Simulation summary

## gaseous AlH2Et, name: ethyldihydridoaluminium
binary-encounter-Bethe (BEB) theory on G0W0 levels//ωB97X-D3(BJ) results
remark: not checked against measurements
Maxwellian EII rate coefficient at kT_e = 2 eV: 2.5e-16 m³/s
Maxwellian EII rate coefficient at kT_e = 3 eV: 2.2e-15 m³/s
Maxwellian EII rate coefficient at kT_e = 5 eV: 1.5e-14 m³/s
Maxwellian EII rate coefficient at kT_e = 10 eV: 7.7e-14 m³/s

## AlN (wurtzite), Hf content 6.25% of cation sites, compensating cation vacancies 2.08% of cation sites, (0001) film at +3% biaxial strain, one quasi-random Al44Hf3N48 cell, uniform polarization reversal through the layered hexagonal structure
DFT-r2SCAN results
remark: the same calculation in r2SCAN+rVV10 missed its lab check; real films switch at far lower fields
ideal coercive field from the steepest point of the switching energy profile, forward: 17.6 MV/cm
intrinsic switching field from the maximum slope of the energy path, backward: 17.7 MV/cm

## monoclinic HfO2, Os_Hf defect, charge +2, spin 1, about C1 symmetry, nucleus: O with 1 Os at 1.93 Å and 2 Hf at 2.17 to 2.19 Å, 1.93 Å from the atom with the most spin
DFT-HSE06 results
smallest-magnitude principal value of the ¹⁷O hyperfine tensor: -1.18 MHz
¹⁷O principal hyperfine coupling constant (middle by magnitude): 9.57 MHz
oxygen-17 hyperfine interaction tensor eigenvalue farthest from zero: -28.7 MHz
core contribution to the ¹⁷O Fermi contact term: 11.5 MHz

## uncoated rutile-phase SnO2(110), ordered monolayer of the sulfonic acid C4H10O3S (R-SO3H → RSO3* + H*, R = butyl, H* on a surface anion), 4.66 molecules per nm², 2 per cell
rev-vdW-DF2 results
remark: this kind of calculation missed its lab check; sensitive to the slab's thickness; such tilts were far too large; not every molecule is bonded to the surface
average angle between the molecular tails and the surface normal: 25 °

## a-InGaZnO4 at a low density of 4.75 g/cm³, hydroxyl's O at interstitial H (charge +1)
LAK with a full core hole on r2SCAN geometries results
remark: such values missed their lab check; a learned potential made the glass; some sites aren't minima in HSE06; some sites include a lasting rearrangement of the glass
O K-edge absorption centroid shift relative to the same atom without the defect, averaged over 33 sites: 0.90 eV
change in centroid energy of an atom's O K-edge absorption on introducing the defect, lowest of 33 sites: 0.49 eV
defect-induced shift of the O K-edge XAS centroid for the same atom (highest of 33 sites): 1.36 eV
standard deviation (1σ) of the O K-edge absorption centroid shift over 33 sites: 0.22 eV
4-site average of the K-edge NEXAFS centroid shift for O bonded to 1 Ga and 1 Zn, with respect to the same atom in the defect-free cell: 0.86 eV
site-matched ΔE_c of the O K edge relative to the pristine host, averaged over 4 sites bonded to 2 In: 0.92 eV

## reaction MoH2(EtCp)2* → MoH2(cyclo[C(CH2CH2)CHCHCHCH])(EtCp)* + H* on Mo(110)
rev-vdW-DF2 results
remark: this method missed its lab check; an adsorbate's ring lies on the surface, and has nearly left its metal; it probably has a faster way to split
activation energy from the adsorbed reactant: 0.70 eV

## gaseous BiF3, name: bismuth trifluoride
binary-encounter-Bethe (BEB) theory on Hartree-Fock orbitals with an ωB97M-V threshold results
remark: this method missed its lab check
total electron ionization (EI) cross-section maximum: 6.19 Å²

## vapor-phase ligand metathesis of NiHCl with SiH4 giving NiH2 and SiH3Cl
r2SCAN-D4//ωB97X-D3(BJ) results
remark: not checked against measurements; a ground state's spin is unsure
Δ_rH(298 K): 61.6 kJ mol⁻¹

## hydroxylated α-cristobalite SiO2(101) (single silanols, 4.9 OH/nm²), O atom (in C12H29O4Zr; bonded to H, C and Zr; donating an H bond to O) of reacted Zr(OiPr)4 (turned into C12H29O4Zr (with H from the slab, on O)), coverage 0.61 per nm²
HSE06 ΔSCF on r2SCAN+rVV10 geometries results
remark: its lab check passed, but had no case like this; other products may be lower
E_B(O 1s) (adsorbate-free surface E_vac = 0, calibrated to one experimental line): 538.39 eV
O 1s binding energy shift relative to the substrate peak: 0.43 eV

## Co diffusion along the Ru(0001)/Ti-terminated TiN(111) coincidence interface, matched at 16:13 surface cells, rotated by 13.9°, TiN strained by 0.3% and 0.3%
DFT-r2SCAN results
remark: this method missed its lab check; an idealized interface
relative energy of substitutional Co, referenced to the most stable Co state there: 0.00 eV
relative stability of the Co_Ru–V_Ru pair (energy above the most stable Co state there): 1.67 eV
energy of the Co interstitial/interstitialcy relative to the lowest-energy Co configuration there: 2.85 eV

## SiH3N(CH3)2* on Si-terminated tetragonal WSi2(112) with W* preadsorbed at 18.5 nm⁻², 1.24 nm² cell
r2SCAN+rVV10//rev-vdW-DF2 results
remark: the same calculation in rev-vdW-DF2 missed its lab check on clean surfaces; a pose with a barely broken bond is lower; an adsorbed state may be short-lived; it may split as it lands; the layer is metastable; it binds differently on the clean surface
adsorption energy difference from the bare surface (positive if weaker): -3.03 eV

## O vacancy near the SiO2/Si0.75Ge0.25(001) interface, with Si0.75Ge0.25 strained to Si, 0.9 Å into the Si0.75Ge0.25 from interface 1, total charge 0, reaction: among the atoms of Si-Si + NH3, a step that breaks N-H and forms Si-H
DFT-HSE06 results
remark: one path at one site in one model; not checked against measurements
ΔE_IS vs. neutral site + NH3(g): -0.13 eV
energy of the final state with respect to the neutral site plus free NH3: -0.47 eV

## bare Si(111), with adatoms and rest atoms (2×2), surface Si atom (bonded to 2 Si, and to 2 O of the adsorbate; 0.4 Å above the adsorbate-free surface's top heavy atom) beside reacted acetylacetone (enol) (split into C5H7O2 (on Si) and H (on Si)), coverage 0.65 per nm²
HSE06 ΔSCF on r2SCAN+rVV10 geometries results
remark: the real surface's full reconstruction is left out; other products may be lower
E_B(Si 2p3/2) (adsorbate-free surface E_vac = 0, calibrated to one experimental line): 106.32 eV
Si 2p3/2 binding energy shift relative to the substrate peak: 2.22 eV

## substitutional Si on the Ge site in a freestanding puckered GeS monolayer
rev-vdW-DF2 results
remark: not checked against measurements
formation energy when neutral (from diamond-structure Si and diamond-structure Ge): 0.55 eV

## amorphous In-Ga-O with In:Ga = 3:1, O atom (bonded to 3 In and 1 Ga at 1.89 to 2.24 Å), defect-free, quenched sample 8
HSE06 on r2SCAN geometries results
remark: such values missed their lab check; a learned potential made the glass
electric quadrupole coupling constant C_Q of the O-17 nucleus: 1.80 MHz

## grain-boundary diffusion of Hf along the (11-21)[1-100] symmetric tilt boundary of hcp Ru
DFT-r2SCAN results
remark: this method missed its lab check
relative energy of substitutional Hf, referenced to the most stable Hf state there: 0.00 eV
relative stability of the Hf_Ru–V_Ru pair (energy above the most stable Hf state there): 1.37 eV

## an extra K atom in amorphous Mo2C, relaxed from the largest voids, mean over sites
PBEsol on r2SCAN geometries results
remark: the same calculation in r2SCAN missed its lab check; a learned potential made the glass; single hops understate the barrier to diffusion
lowest single-hop migration barrier: 4.08 eV
E_sol at the TS of the minimum-barrier hop (vs. bulk K): 8.40 eV

## near-interface interstitial H atom in the Si3N4-on-GaN(1-100) stack, 5.8 Å into the GaN from interface 2, bonded to 1 Ga + 1 N at charge +1, bonded to 3 Ga at charge -1, Fermi level at the VBM of GaN, against H2 molecules
DFT-HSE06 results
remark: one site in one model; not checked against measurements
formation energy, charge state +1: -0.61 eV
formation energy, charge state -1: 4.97 eV

## one F atom on freestanding graphene bearing a divacancy whose 4 pore-rim carbon atoms have been exchanged for N
HSE06-D3(BJ) on r2SCAN+rVV10 geometries results
remark: r2SCAN+rVV10 missed the one such barrier measured; partly strain, at r2SCAN+rVV10's lattice constant
TS energy for crossing the sheet (free-atom reference): 0.59 eV
E_TS for penetration relative to ½ F2: 1.34 eV
energy at the transition state for passing through, with respect to adsorption on the pristine sheet: 1.83 eV

## single H substituting for one O in amorphous Sn–Zn oxide of composition Sn:Zn = 2:1
HSE06 (relaxed in HSE06) results
remark: a learned potential made the glass; not checked against measurements; leaves out levels buried in the valence band; some of its traps are shallow in r2SCAN, and may ionise in a larger cell
standard deviation among sites of the filled Kohn-Sham defect level, charge state -1: 0.47 eV

## reaction Rh(EtCp)(chd)* → Rh(EtCp)* + chd* on Rh(111) precovered with 10.2 H per nm², 1.57 nm² cell, chd: 1,3-cyclohexadiene
rev-vdW-DF2 results
remark: this method missed its lab check on clean surfaces' barriers; DFT didn't follow the whole path
activation energy from the adsorbed reactant: 2.23 eV
TS energy vs. gas-phase reactant: 0.95 eV

## orthorhombic Hf0.5Zr0.5O2 between W(001) electrodes with 6.0 more O per nm², O atom (bonded to 1 Si at 1.65 Å, 2 Hf at 2.35 to 2.54 Å and 1 Zr at 2.40 Å; bonded to the added Si; 4.1 Å into the orthorhombic Hf0.5Zr0.5O2 from the electrode's outer plane that the polarization points towards) at Si on Zr's site (3.5 Å into the orthorhombic Hf0.5Zr0.5O2 from the electrode's outer plane that the polarization points towards) in a stack
r2SCAN ΔSCF results
remark: atoms' shifts narrowly missed their lab check; one small model of the interface; the stack has a lower, rebuilt form; atoms move off their sites
E_B(O 1s, with defect) − E_B(O 1s, same atom without defect): 1.52 eV

## α-Al2O3 (surface orientation (1-102), no adsorbates), ordered monolayer of the sulfonic acid C6H6O3S (R-SO3H → RSO3* + H*, R = phenyl, H* on a surface anion), 4.11 molecules per nm², 2 per cell
rev-vdW-DF2 results
remark: this kind of calculation missed its lab check
monolayer thickness (top atom of the uncoated surface to top atom of the molecules, excluding H): 5.9 Å

## rutile TiO2 (space group P42/mnm), Fe_Ti defect, charge -1, spin 5/2, about D2h symmetry, nucleus: O with 2 Ti at 1.90 to 1.92 Å and 1 Fe at 2.00 Å, 2.0 Å from the atom with the most spin, mean of 4 alike
PBEsol on HSE06 geometries results
¹⁷O A_iso: -9.67 MHz
anisotropic part b of the ¹⁷O hyperfine interaction (A∥ = a_iso + 2b): -1.75 MHz
quadrupolar coupling constant χ of oxygen-17: 1.26 MHz
integrated spin magnetization in the atom's Voronoi volume: 0.131 electrons

## 4H-SiC (space group P63mc), As_Si–Be_Si center, 4H polytype, charge 0, spin 1/2, on the hexagonal site of Si and the quasi-cubic site of Si, about C1 symmetry, nucleus: As with 4 C at 1.89 to 1.94 Å, part of the defect, 4.51 Å from the atom with the most spin
r2SCAN on HSE06 geometries results
remark: the isotropic part lacks core polarization; in a test radical the isotropic part was over 25% off the all-electron value
⁷⁵As isotropic hfcc: -0.06 MHz
⁷⁵As dipolar hyperfine coupling A_dip (A∥ = A_iso + 2A_dip): 1.29 MHz

## amorphous Al2O3 on an amorphous InGaZnO4 substrate, O atom (bonded to 2 Al at 1.69 to 1.82 Å and 1 Ga at 1.84 Å; 3.2 Å from the defect's centre; 0.1 Å into the amorphous Al2O3 from the interface) at an O vacancy with added F (charge +1; 0.7 Å into the amorphous Al2O3 from the interface) in a stack
PBEsol ΔSCF on HSE06 geometries results
remark: atoms' shifts narrowly missed their lab check; one small model of the interface; includes a wider rearrangement of the stack
O 1s binding energy shift relative to the average inside the defect-free amorphous Al2O3: 0.08 eV
initial-state contribution to the O 1s core-level shift relative to the mean line position inside defect-free amorphous Al2O3: 0.23 eV
screening contribution to the O 1s binding-energy shift with respect to the average inside the a-Al2O3 without the defect: -0.15 eV

## Co at the Σ5 (001) twist grain boundary in fcc Ir, substituting for Ir, 2.71 solute atoms per nm²
LDA + Landauer transport results
remark: the same calculation in r2SCAN missed its lab check on pure metals' clean boundaries; the functionals differ widely on the added resistance; what a magnetic solute adds depends strongly on the functional; the functionals differ on the solute's moment; may not be converged
specific resistance of the spin-up channel: 1.30 fΩ m²
AR_↓: 1.22 fΩ m²

## a-In–Ga–Zn–O with cation ratio In:Ga:Zn = 1:2:1, Zn atom (bonded to 4 O; 3.44 Å from the defect) (the higher in coupling of 2 such) at interstitial H (charge -1; as H on metal; nearest metals Ga at 1.6 Å, In at 2.1 Å, Zn at 2.9 Å, Zn at 3.4 Å and Zn at 3.4 Å)
HSE06 on r2SCAN geometries results
remark: such values missed their lab check; a learned potential made the glass; usually not the lowest form at this charge; includes a lasting rearrangement of the glass
⁶⁷Zn NQCC (C_Q): 21.4 MHz

## AlN (aluminum nitride) (space group P63mc), N interstitial at a threading edge dislocation, Burgers vector 1/3⟨11-20⟩, line along [0001], glide plane (1-100), core structure: 4 ring, one defect per 10.0 Å of line
DFT-r2SCAN results
remark: this method missed its lab check in Si; may include the metastable core's own relaxation
dislocation binding energy for a Fermi level 0.56 eV above the valence band maximum, positive if attractive: 4.10 eV
dislocation binding energy for a Fermi level 3.09 eV above the valence band maximum, positive if attractive: 5.35 eV

## amorphous In-Zn-O with In:Zn = 1:1, Zn atom (bonded to 4 O; 3.05 Å from the defect) (the lower in coupling of 2 such) at interstitial H (charge +1; as a hydroxyl; nearest metals In at 2.6 Å, In at 2.7 Å, In at 2.8 Å, Zn at 3.0 Å and In at 3.1 Å)
DFT-r2SCAN results
remark: such values missed their lab check; a learned potential made the glass
⁶⁷Zn NQCC (C_Q): -28.2 MHz
EFG asymmetry parameter η: 0.24

## Re (space group P63/mmc), freestanding 0.56-nm-diameter nanowire oriented along the [10-10] direction, 8 atoms per repeat
DFT-r2SCAN results
fraction of bulk bonds broken in the ideal cut (bond cutoff 3.29 Å): 46 %
share of atoms with fewer nearest neighbours than in the bulk (ideal cut): 100 %

## removal of CO from gaseous Fe(CO)4(N2) to leave Fe(CO)3(N2)
PBE0-D3(BJ)//ωB97X-D3(BJ) results
remark: not checked against measurements; the double hybrid and the other functionals disagree
0 K bond dissociation energy: 1.24 eV